Within PET-OMat-S (machine-learned potential), FeRh5 (P4/mmm) (remark: not the ground state; without LO-TO splitting) is found to have an ω_max(Γ) of 256 1/cm.
Within PET-MAD-S 1.6 (machine-learned potential), Ti5VC6 (C2/m) (remark: without LO-TO splitting) is found to have an ω_max(Γ) of 709 1/cm.
ZnLiNaTe2 (P3m1) was studied in SevenNet-0+D3(BJ) (machine-learned potential) (remark: without LO-TO splitting), where its ω_max(Γ) equals 290 1/cm.
Pd3HfSi5 (Imm2) was studied in MACE-MPA-0 (machine-learned potential) (remark: without LO-TO splitting), where its ω_max(Γ) equals 295 1/cm.
Within DFT (PBEsol), RhCo2Fe (C2/m) (remark: without LO-TO splitting) is found to have an ω_max(Γ) of 274 1/cm.
Within rVV10, C18H22As2O4 (P-1) (remark: without LO-TO splitting) is found to have an ω_max(Γ) of 3307 1/cm.
RhYC (P4_2/mmc) was studied in DFT (PBEsol) (remark: without LO-TO splitting), where its ω_max(Γ) equals 793 1/cm.
Within PET-OMat-S (machine-learned potential), CoFeAs (F-43m) (remark: without LO-TO splitting) is found to have an ω_max(Γ) of 278 1/cm.
Ni3IrGe2 (P3m1) was studied in PET-OMat-S (machine-learned potential) (remark: without LO-TO splitting), where its ω_max(Γ) equals 294 1/cm.
Within DFT (PBEsol), α-Mg (under biaxial strain of +1% in the (0001) plane) (remark: doubtful: the k-mesh, or the interpolation on it, may be too coarse; without LO-TO splitting) is found to have an ω_max(Γ) of 256 1/cm. When unstrained Mg (hcp, P63/mmc) is measured, the highest zone-centre phonon is 7.23 THz (290 K, Γ3+ mode, from force-constant fit to measured phonon data).
Al2Ga2B3P7 (R3m) was studied in MACE-MPA-0 (machine-learned potential) (remark: without LO-TO splitting), where its ω_max(Γ) equals 584 1/cm.
Ag6AsPS8 (Pm) was studied in PET-OMAD-S (machine-learned potential) (remark: without LO-TO splitting), where its ω_max(Γ) equals 498 1/cm.
Within DFT (PBEsol), Al6Ni5 (Immm) (remark: without LO-TO splitting) is found to have an ω_max(Γ) of 384 1/cm.
C3H5N5 (P2_1/c) was studied in r²SCAN+D3(BJ) (remark: without LO-TO splitting), where its ω_max(Γ) equals 3288 1/cm.
Within PET-MAD-S 1.6+D3(BJ) (machine-learned potential), C18H14O2S2 (P-1) (remark: without LO-TO splitting) is found to have an ω_max(Γ) of 3198 1/cm.
CoRhIrV (Pmmm) was studied in hybrid DFT (HSE06) (remark: without LO-TO splitting), where its ω_max(Γ) equals 275 1/cm.
V4N (Pm-3m) was studied in MACE-MPA-0 (machine-learned potential) (remark: without LO-TO splitting), where its ω_max(Γ) equals 599 1/cm.
Hg5Pt (P-62m) was studied in MACE-MPA-0 (machine-learned potential) (remark: doubtful: it relaxed to a cell whose proportions differ from the given one's by over 8%; without LO-TO splitting), where its ω_max(Γ) equals 111 1/cm.
Within SevenNet-0 (machine-learned potential), HfSc2Ga4 (Immm) (remark: without LO-TO splitting) is found to have an ω_max(Γ) of 257 1/cm.
Within PET-MAD-S 1.6 (machine-learned potential), SrPb4Te5 (R-3m) (remark: without LO-TO splitting) is found to have an ω_max(Γ) of 146 1/cm.
Nb6NiPt (Pm-3) was studied in SevenNet-l3i5 (machine-learned potential) (remark: without LO-TO splitting), where its ω_max(Γ) equals 248 1/cm.
SnAlAg6Mg8 (I4/mmm) was studied in PET-OMAD-S (machine-learned potential) (remark: doubtful: it relaxed to a cell whose proportions differ from the given one's by over 8%; without LO-TO splitting), where its ω_max(Γ) equals 265 1/cm.
NiCo3 (I4/mmm) was studied in PET-OMat-S (machine-learned potential) (remark: without LO-TO splitting), where its ω_max(Γ) equals 251 1/cm.
Ni3Pd2CoFe6 (P4mm) was studied in PET-OMat-S (machine-learned potential) (remark: without LO-TO splitting), where its ω_max(Γ) equals 268 1/cm.